DFT results

A (110) film of Ir$_8$Mg (~12 Å thick ({100} of the parent cubic lattice)) was studied in DFT-PBEsol, where its density of electronic states g(E) within roughly 0.2 eV on either side of the Fermi level equals 1.115 states/eV per atom. Within DFT (LDA), the (010) orthorhombic Al$_6$Ga$_2$Co surface in Immm (11.9 Å thick layer) is found to have a density of electronic states g(E) within roughly 0.2 eV on either side of the Fermi level of 0.411 states/eV per atom. Within DFT-r2SCAN, the (0001) rhombohedral Ni$_3$Mn surface in R$\bar{3}$m (16.2 Å thick layer) is found to have a density of electronic states g(E) within roughly 0.2 eV on either side of the Fermi level of 0.641 states/eV per atom, a degree of spin polarisation around E$_F$ of -52.09 % and a highest spin magnetic moment among all atomic sites of 3.896 Bohr magnetons. A sheet of 1T-PdSe$_2$ (N = 4 layers) was studied in DFT (LDA), where its density of electronic states g(E) within roughly 0.2 eV on either side of the Fermi level equals 0.413 states/eV per atom.